DFT results

WTa2S4Se2 (P-6m2); optPBE-vdW; density of states within about 0.2 eV of the Fermi energy 0.600 states/eV per atom
NbMnGa (I4mm), on the lattice of VMnGa; DFT-HSE06; density of states within about 0.2 eV of the Fermi energy 0.546 states/eV per atom; Fermi velocity averaged over the Fermi surface 4.461 10⁵ m/s
Sc3InO (Pm-3m), uniaxial [111] strain of +1%; LAK; density of states within about 0.2 eV of the Fermi energy 0.735 states/eV per atom; energy relative to the unstrained structure 0.666 meV/atom; σ (uniaxial, tension positive) 1.680 GPa
Cr2Ir (Fd-3m), -0.5% biaxial strain in the (001) plane; TM; density of states within about 0.2 eV of the Fermi energy 0.729 states/eV per atom; energy relative to the unstrained structure 0.984 meV/atom; average in-plane normal stress (+ tensile, − compressive) -2.673 GPa
HfAuSi2 (P4/nmm); MS2; density of states within about 0.2 eV of the Fermi energy 0.398 states/eV per atom
Hf2Rh (I4/mmm), at the lattice parameters of Ti2Rh; BEEF-vdW; density of states within about 0.2 eV of the Fermi energy 0.552 states/eV per atom; Fermi velocity averaged over the Fermi surface 4.297 10⁵ m/s
ScPt5Sb (P4/mmm); DFT-HSE06; density of states within about 0.2 eV of the Fermi energy 0.088 states/eV per atom
K2Cd (P6/mmm); DFT-PBEsol; density of states within about 0.2 eV of the Fermi energy 0.774 states/eV per atom; Fermi velocity averaged over the Fermi surface 5.516 10⁵ m/s; shear modulus (VRH average) 1.55 GPa; aggregate Young's modulus Y (VRH) 4.36 GPa; elastic stiffness coefficient c11 10.67 GPa; elastic stiffness coefficient c12 9.40 GPa
YZrPt2 (P4/mmm); SCAN+rVV10; density of states within about 0.2 eV of the Fermi energy 0.762 states/eV per atom; Fermi velocity averaged over the Fermi surface 5.006 10⁵ m/s
Ti4RhCo3 (P4/mmm), on the lattice of Sc4RhCo3; DFT-r2SCAN; density of states within about 0.2 eV of the Fermi energy 0.752 states/eV per atom; spin polarization ratio near the Fermi energy 58.66 %; max. atomic spin moment ms 1.645 Bohr magnetons
V3W2 (R-3m); DFT-PBEsol; density of states within about 0.2 eV of the Fermi energy 1.059 states/eV per atom
Zr3PO (R-3); MS0; density of states within about 0.2 eV of the Fermi energy 0.361 states/eV per atom
TiNbRu3Al3 (Pmm2); BLYP; density of states within about 0.2 eV of the Fermi energy 0.742 states/eV per atom
Ti4CrMoCo2 (P4/mmm); DFT (LDA); density of states within about 0.2 eV of the Fermi energy 1.056 states/eV per atom; max. atomic spin moment ms 0.000 Bohr magnetons
Cu3AsSe4 (I-42m), +1.8% shear strain between [100] and [001]; DFT-HSE06; density of states within about 0.2 eV of the Fermi energy 0.057 states/eV per atom
Hf2ZrSe4Te2 (C2/m); rev-vdW-DF2; density of states within about 0.2 eV of the Fermi energy 0.174 states/eV per atom
Al6Te2S (C2/m); DFT-PBEsol; density of states within about 0.2 eV of the Fermi energy 0.375 states/eV per atom
TiNiCu2 (P2_1/m), biaxially strained by +0.5% in the (001) plane; SG4; density of states within about 0.2 eV of the Fermi energy 0.684 states/eV per atom
silver(II) fluoride (Cmce), +1.5% biaxial strain parallel to (010), zero out-of-plane strain; r2SCAN+D3(BJ); density of states within about 0.2 eV of the Fermi energy 0.518 states/eV per atom; energy relative to the unstrained structure 3.001 meV/atom; average in-plane normal stress (+ tensile, − compressive) 2.387 GPa
LuYAl6 (P4/mmm); DFT-r2SCAN; density of states within about 0.2 eV of the Fermi energy 0.309 states/eV per atom
Sc3HfCo4 (Pmmm), +1.5% biaxial strain parallel to (001), zero out-of-plane strain; DFT-PBEsol; density of states within about 0.2 eV of the Fermi energy 0.499 states/eV per atom; spin polarization ratio near the Fermi energy 37.09 %; max. atomic spin moment ms 0.534 Bohr magnetons; energy relative to the unstrained structure 5.868 meV/atom; average in-plane normal stress (+ tensile, − compressive) 4.494 GPa
Fe7Ge (I4/mmm); DFT-PBEsol; density of states within about 0.2 eV of the Fermi energy 1.003 states/eV per atom; spin polarization ratio near the Fermi energy 2.13 %; max. atomic spin moment ms 2.339 Bohr magnetons
AlYCu2 (Fm-3m); DFT-HSE06; density of states within about 0.2 eV of the Fermi energy 0.267 states/eV per atom; Fermi velocity averaged over the Fermi surface 8.150 10⁵ m/s
Mg3Au4Ga (P4/mmm); DFT-PBEsol; density of states within about 0.2 eV of the Fermi energy 0.281 states/eV per atom
La5Cu4Al (P4/mmm); DFT-PBEsol (remark: doubtful); density of states within about 0.2 eV of the Fermi energy 0.877 states/eV per atom
Ti4Pd2Si3Ge (Amm2); DFT-PBEsol; density of states within about 0.2 eV of the Fermi energy 0.545 states/eV per atom
Ti3GeO (Cmcm); DFT-r2SCAN; density of states within about 0.2 eV of the Fermi energy 0.469 states/eV per atom
NiAuIn (Imma), uniaxial [010] strain of +0.8%; WC; density of states within about 0.2 eV of the Fermi energy 0.469 states/eV per atom; energy relative to the unstrained structure 0.149 meV/atom; σ (uniaxial, tension positive) 0.563 GPa
Rb2AgRuF6 (Fm-3m), on the lattice of Rb2KRuF6; DFT-r2SCAN (remark: doubtful: the average over energy may be far from the value at the Fermi level itself, and can even change the other way); density of states within about 0.2 eV of the Fermi energy 0.835 states/eV per atom
CuBeSe2 (I-42d), +1% uniaxial strain along [110]; DFT-HSE06; density of states within about 0.2 eV of the Fermi energy 0.501 states/eV per atom
IrPtNi2Si5 (Imm2); DFT (LDA); density of states within about 0.2 eV of the Fermi energy 0.364 states/eV per atom
HfNi2Ru4Zn (Amm2); DFT-HSE06; density of states within about 0.2 eV of the Fermi energy 0.624 states/eV per atom